Formula	Symmetry	Method	Formation energy referenced to the P-1 phases of Hg3As2Cl2 and Hg3P2Cl2 [meV per atom]
Hg3AsPCl2	P1	r²SCAN+D3(BJ)	4.838